* clean Ru(0001), surface Ru atom (bonded to 9 Ru, and to 2 C of the adsorbate; 0.1 Å above the adsorbate-free surface's top heavy atom; one of 2 alike) beside reacted thiophene (rearranged), adsorption density 0.99 nm⁻²: PBEsol ΔSCF on r2SCAN+rVV10 geometries (remark: its lab check passed, but had no case like this; other products may be lower) Ru 3d5/2 binding energy (referenced to the Fermi level, calibrated to one measured line) 279.71 eV, XPS chemical shift of Ru 3d5/2 from the substrate component -0.29 eV
* fourth transition state in the aqueous cleavage of the Si-N bond of Si(NH2)3-N(SiH3)2 (a cluster model of silicon nitride) by water (helped by H3PO4), 3 further explicit waters, etchant at 1 mol/L, associative path; at this point: Si-O forms and H transfer: B3LYP-D4/C-PCM length of the Si–N bond to the leaving group 1.728 Å, imaginary-mode frequency ν$_{i}$ (magnitude) 43 cm^-1, interatomic distance r(Si-O) for the developing bond 3.106 Å, angle of the bond being formed to the leaving-group bond 173 °
* borosilicate glass (BSG) with 4 B atoms per 15 Si atoms (Si$_{30}$B$_{8}$O$_{72}$ cell), reaction B-O + NH3 → B-NH2 + H-O of one molecule with one B-O bond, single typical bond, r = 1.36 Å, nearest neighbors 3 O for the attacked B and 1 B + 1 Si for the leaving O, θ = 125° at that O, molecule alongside but not yet reacted: r2SCAN+rVV10 (remark: the glass is a bond-switching model) q$_{Bader}$(attacked B) 2.42 e, Bader charge of the leaving oxygen -1.62 e, Bader effective charge of the N atom originating from the molecule -1.36 e, AIM charge on the hydrogen atom being transferred 0.46 e
* the gas-phase dissociative ionization e⁻ + InMe(vinyl) → In(vinyl)⁺ + CH3 + 2 e⁻: PBE0-D3(BJ)//ωB97X-D3(BJ) (remark: not checked against measurements) reaction threshold energy from thermochemistry at 0 K 8.47 eV